Simulation summary

Formula & Space group & Method & Total magnetic moment per atom [μB per atom] \\
\hline
La3Mn2As2F7 & Amm2, #38 & r2SCAN+U & 0.0 \\
Pb2ZrTiO6 & Pmm2, #25 & HSE06 & 0.0 \\
Tl3AgO2F4 & Pmc2_1, #26 & r²SCAN & 0.0 \\
BaMgCdAs2 & I-4m2, #119 & r²SCAN & 0.0 \\